Calculated properties

formula	symmetry	theory	atomic volume [Å³ per atom]
ZrCoNi$_{5}$Si$_{6}$	Cmm2	PBEsol	12
Sc$_{3}$Sn	Pm$\bar{3}$m	PBEsol	22